Calculated properties

- LiTi5N6 (C2/m): r²SCAN volumetric mass density 4.92 g/cm3, decomposition energy (negative if stable) -19 meV atom⁻¹, cohesive energy 6.31 eV/atom, DOS(EF) 0.32 per eV per atom
- Ba₂TaSbO₆ (#146): r²SCAN, averaged at 300 K mean hole effective mass mh* 0.76 m0
- RbNaNb₂O₆ (#160): r²SCAN r2SCAN-calculated ε_inf 4.86
- Lu₅YNiCu₃ (#99): r²SCAN (remark: the magnetic order is undecided) magnetic energy difference ΔE = E_other − EFM (lowest-energy other order) -1 meV per magnetic atom